| Crystal | Functional | ν_C–O (on-top CO) [cm^-1] |
|---|---|---|
| Au3Pd/Re/Pt(111), 200 °C | RPBE harmonic vibrations | 2061 |